Computed values

Crystal	Space group	Case	Functional	Remark	Result
Ru	P63/mmc	Ru migration by the vacancy mechanism, self-diffusion	RPBE on r²SCAN geometries	-	activation energy of diffusion with equilibrium vacancies 4.79 eV
gas-phase dissociative ionization e⁻ + P(vinyl) → P + C2H3⁺ + 2 e⁻	-	-	PBE0-D3(BJ)//ωB97X-D3(BJ)	not checked against measurements	minimum energy thermochemically required for the reaction at 0 K 12.34 eV
uncovered W(110) vs. NH2/NH-terminated amorphous Si3N4 (4.3 and 4.3 per nm² respectively)	-	initial uptake of tetrakis(dimethylamido)molybdenum after the inhibitor acetic acid (100 Pa; a layer with a one-molecule gap in each cell wherever it stays), under 10 Pa of precursor	transition-state theory on optB88-vdW//r²SCAN+rVV10 (no better than guessing on published processes)	r2SCAN+rVV10 missed its lab check on sticking probabilities; first steps on ideal surfaces, not a film's selectivity; one patch of a glass that a learned potential made; the reference surface relaxed to a lower form; the slab has a lower form; this approach missed its lab check on selectivity; uptake on Si3N4 may be too low; uptake on W(110) is rough	log10 of the ratio of the uptake rate on W(110) to that on Si3N4 at 150 °C -12.2; log10 of the ratio of the uptake rate on W(110) to that on Si3N4 at 250 °C -10.1; log10 of the ratio of the uptake rate on W(110) to that on Si3N4 at 350 °C -8.6
Sn located at the Σ5 (001) twist grain boundary of bcc Mo	-	one solute per 0.99 nm² of boundary area	DFT (r2SCAN)	not checked against measurements	surface segregation energy from a substitutional site in bulk Mo, solute at its most stable site on either fracture surface (negative if bound) -2.73 eV
aqueous reaction CH3C(O)OOH + H8Si4 (SMILES [SiH2]1[SiH2][SiH2][SiH2]1) → CH3COOH + H8OSi4 (SMILES O1[SiH2][SiH2][SiH2][SiH2]1)	-	1 M undissociated species in pure water, implicit solvent only	PBE0-D3(BJ)/SMD//B3LYP-D4	checked against only a few measurements	change in Gibbs energy on reaction at 25 °C -494.6 kJ mol⁻¹
an extra Fe atom in amorphous SiO2	-	charge +2, Fermi level at mid-gap, mean over cells' lowest sites	r²SCAN+rVV10 on r²SCAN geometries	not checked against measurements; a learned potential made the glass	heat of solution relative to bulk Fe 3.33 eV; solution energy relative to an isolated Fe atom -1.56 eV
dissociative ionization of gaseous AlH(OH) into Al(OH) + H⁺ + 2 e⁻ by electron impact	-	-	ωB97M-V//ωB97X-D3(BJ)	not checked against measurements	minimum energy thermochemically required for the reaction at 0 K 14.76 eV
amorphous SiO2 with 4.1 OH per nm², carrying the product of O-H* + Mo(NMe2)4 → O-Mo(NMe2)3* + HNMe2	-	reaction Mo(NMe2)3* + H2 → MoH(NMe2)2* + HNMe2, 1.45 nm² cell, gas at 10 Pa	transition-state theory on HSE06-D3(BJ)//r²SCAN+rVV10	not checked against measurements; a structure isn't fully relaxed; one patch of a glass that a learned potential made; the adsorbed molecule has a nearly broken bond; the slab has a lower form	Arrhenius activation energy of the surface reaction starting from the adsorbed state at 250 °C 0.79 eV; log10[k(250 °C)/s⁻¹] for the adsorbed precursor state reacting 6.2
polar orthorhombic (Pca21) ZrO2 with Sc on 6.25% of the cation sites and compensating vacancies on 1.56% of the O sites	-	(111) film at +1% biaxial strain, one quasi-random Zr30Sc2O63 cell, single domain, axis 1 the long one and 3 along the polarization as counted from fluorite	r²SCAN+rVV10	not checked against measurements	stiffness matrix element C11 334 GPa; stiffness matrix element C22 373 GPa; stiffness matrix element C33 377 GPa; stiffness matrix element C23 122 GPa; stiffness matrix element C13 98 GPa; stiffness matrix element C12 129 GPa
gaseous TaS	-	name: tantalum monosulfide	binary-encounter-Bethe (BEB) theory on Hartree-Fock orbitals with an ωB97M-V threshold	not checked against measurements; Hartree-Fock's electronic state may differ from DFT's; a ground state's spin is unsure	electron-impact ionization rate constant (Maxwellian EEDF, Te = 2 eV) 8.9e-16 m³/s; electron-impact ionization rate constant (Maxwellian EEDF, Te = 3 eV) 5.2e-15 m³/s; electron-impact ionization rate constant (Maxwellian EEDF, Te = 5 eV) 2.5e-14 m³/s; electron-impact ionization rate constant (Maxwellian EEDF, Te = 10 eV) 9.5e-14 m³/s
Si-O scission by HO2⁻(aq) (no O-O scission in the anion, SiO2 modeled as the cluster SiF3-OSiH3)	-	3 added explicit waters, c(etchant) = 1 mol/L, along the associative path	r²SCAN-D4/SMD//B3LYP-D4	this method missed its lab check; the change with temperature is unreliable	log10 of the Eyring rate constant per bond (s⁻¹) at 80 °C and 1 M etchant 5.5
F interstitial at the Σ5 (210)[001] symmetric tilt GB of CsCl-structured NiAl	-	solute coverage 1.36 atoms/nm²	DFT (r2SCAN)	-	shortest F–Al interatomic distance 1.90 Å; Bader charge of the F solute -1.09 e; segregation-induced normal expansion of the grain boundary, relative to the undecorated boundary 0.11 Å